Q: What does hybrid DFT (HSE06) give for TaPd2Al (space group P4/mmm) (-1% (001) biaxial strain) (remark: without LO-TO splitting)?
A: The highest-frequency Γ mode without LO–TO splitting is 297 1/cm.

Q: What does HSE06+BSE give for pyrite-type MgO2?
A: The Eb^exc of the direct-exciton ground state is 3.944 eV and the energy of the first bright exciton is 5.390 eV.

Task: estimate the HSEsol result for BaCa4Cd (space group P4/mmm).
Answer: calculated E_gap 0.00 eV

Q: What does DFT (r2SCAN) give for WS3 (space group P6/mmm)?
A: The density of electronic states g(E) within roughly 0.4 eV on either side of the Fermi level is 0.465 states/eV per atom and the max. Γ phonon freq. (computed cell) is 461.9 1/cm.

Task: estimate the rVV10 result for Br2ICl (space group C2/m) (remark: doubtful: it relaxed to a cell whose proportions differ from the given one's by over 8%).
Answer: lowest Γ-point phonon frequency excluding acoustic modes (imaginary reported as negative) 29.70 1/cm

Q: What does DFT (r2SCAN) give for HfZrTi2Si4 (space group Pm)?
A: The E_f is -0.85 eV atom⁻¹.

Q: What does PET-MAD-S 1.6 (machine-learned potential) give for ordered Si1.5Ge0.5C (space group I-4m2) (-1.5% (100) biaxial strain)?
A: The atomic volume is 12.9 A^3/atom.

Task: estimate the DFT-PBEsol result for Li2TlGaTe4 (space group I-4) (-2% uniaxial strain along [001]) (remark: doubtful).
Answer: static dielectric constant 12.7